{"compound": "tetragonal AsTi3", "space_group": "I-4", "method": "r²SCAN", "elastic tensor component C16 [GPa]": 2.1}
{"compound": "TbPdAl", "space_group": "P-62m", "method": "r²SCAN", "elastic tensor component C11 [GPa]": 136, "elastic tensor component C12 [GPa]": 69.7, "elastic tensor component C13 [GPa]": 91.7, "elastic tensor component C33 [GPa]": 141, "elastic tensor component C44 [GPa]": 50.1}